Simulation summary

| compound | symmetry | system | method | crystallographic density D$_x$ [g/cc] | relative volume difference from the pristine crystal with the same number of sites (uncertain by 0.5 percentage points or more) [%] |
|---|---|---|---|---|---|
| W | Im-3m | randomly placed Cr atoms on W sites, 6.0 per 100 lattice sites | PBEsol | 19.1 | -1.6 |